crystal, space group, case, method, remark, result
La₂Ir₃ZnGe₄, #21, "neutral La monovacancy, supercell size: 30 atoms, reference: pure elements", r²SCAN+SOC, doubtful: it includes the strain energy of another functional's geometry, E_f 4.39 eV
RuCoZn₆, #25, -, HSE, -, average DOS within approximately ±0.4 eV of the Fermi level 0.323 states/eV per atom
Ga₂SeS, #160, "atomically thin sheet, 2 monolayers", DFT-LDA, -, cleaving energy 0.15 J/m2
Zr2NiCu, P21/m, "(010) surface, 6.2 Å film", mBEEF, -, WF 3.78 eV
HfTaNb2S8, -, "N substituting for S (next to 2 Nb and 1 Ta) in a sheet, 1 in 24", GGA-PBEsol, -, average DOS within approximately ±0.4 eV of the Fermi level 0.327 states/eV per atom
La5Ag4, C2/m, "(010) surface, 4.0 Å film", vdW-DF-cx, -, WF 1.93 eV
CaMg2Cu2, C2/m, "(001) surface, 10.0 Å film", HSE, -, WF 3.30 eV
Li2HOCl, P4mm, "sheet, 1 layer", DFT-LDA, -, cleaving energy 0.74 J/m2
Mg6SSe5, C2/m, "(010) surface, 5.7 Å film", MACE-MPA-0 (machine-learned potential), -, surface energy 0.64 J/m2
PdAl₄Si, #141, "(110) slab, 4.2 Å slab", HSE, -, average DOS within approximately ±0.2 eV of the Fermi level 0.350 states/eV per atom
Mg₃CdZn₂Se₆, #8, "P at the Se position (site 2 of 6), on 1 of 18 sublattice sites", GGA-PBEsol, -, net magnetic moment of the simulation cell (spin only) 0.999 μB; highest spin moment of any atom 0.293 μB
Pt2CuZn, P4/mmm, "neutral Zn-on-Pt antisite, 32-atom cell", rSCAN, -, average DOS within approximately ±0.4 eV of the Fermi level 0.395 states/eV per atom
PdSeI₂, #2, "(010) slab, 12.7 Å slab", GGA-PBEsol, -, surface energy 0.42 J/m2
FeCo3Ni3, P63/m, -, MACE-MPA-0 (machine-learned potential), without LO-TO splitting, highest-frequency Γ mode without LO–TO splitting 267 cm-1
NbRu₅Al₄, #123, "(110) slab, 4.3 Å slab", HSEsol+SOC, -, WF 4.73 eV
Ta₃W₁₃, #38, "Nb at the Ta position (next to 2 Ta and 6 W), on 1 of 6 sublattice sites", r²SCAN+SOC, -, average DOS within approximately ±0.4 eV of the Fermi level 0.350 states/eV per atom